Calculated properties

[HSE06] 3C-silicon carbide, chlorine substituting for carbon, spin magnetic moments of 0 and 1 μB in charge states +3 and +2, respectively: total mass-weighted distortion ΔQ (+3/+2) = 0.29 amu^½ Å, largest single-atom relaxation between charge states +3 and +2 = 0.02 angstrom
[HSE06] normal spinel magnesium aluminate, titanium substituting for magnesium (remark: a further charge may be stable; this method missed its lab check): highest stable charge q = 2 e, q_min (lowest stable charge state) = 0.00 e